First-principles data

* rhombohedral Ba3Bi2 [R-3]: mBEEF (remark: doubtful: the gap is so narrow that the bands may be inverted) mean electron effective mass 0.15 m_e
* AgHSe [Aem2]: r²SCAN+rVV10 calculated smallest direct gap 1.847 eV
* monoclinic PtNiO4 [C2/m]: rVV10 formation energy -0.72 eV/atom
* HgZn7Se8 [P3m1]: Stillinger-Weber (force field) shear modulus (Hill average) 25.93 GPa, Young's modulus (Hill average) 68.26 GPa, elastic constant C11 101.5 GPa, elastic constant C12 46.13 GPa, elastic constant C13 41.05 GPa, elastic constant C33 97.49 GPa
* orthorhombic PdInSn [Ima2]: HSE density of states within about 0.2 eV of the Fermi level 0.297 states/eV per atom
* orthorhombic Sc3ZrTi2Co6 [Cmmm]: optB88-vdW (remark: doubtful: it includes the strain energy of another functional's geometry) formation energy -0.44 eV/atom
* tetragonal Lu2NbPO8 [P-42m]: mBEEF mean electron effective mass 2.55 m_e
* monoclinic BaCaNi [P21/m]: r²SCAN volume 35.3 Å³/atom
* zinc-blende BeS, +1% strain applied along the [110] axis: HSE12s calculated smallest direct gap 6.863 eV
* cubic ZrNb3C4 [Pm-3m]: PBEsol+DMFT largest lasting moment of a d shell in the paramagnet 0.085 μB, largest instantaneous moment of a d shell 1.651 μB, mass enhancement of the quasiparticles 1.046
* orthorhombic Mn2SnS4 [Cmmm], +0.75% shear, axes [010] and [100]: AM05 largest spin moment on one atom 4.182 μB
* tetragonal CaY2AlO [P4/mmm]: AM05 volume 20.9 Å³/atom
* MgZn2Ga2O6 [R3m]: r²SCAN static dielectric constant 11.1
* cubic Mn3ZnO4 [P-43m]: HSE (remark: not the ground state; doubtful) calculated band gap 0.60 eV
* trigonal AsSeCl [P3m1], ε_biax = -1.5% in the (0001) plane: LDA volume 22.2 Å³/atom
* ScWN3 [P21/m]: r²SCAN static dielectric constant 20.0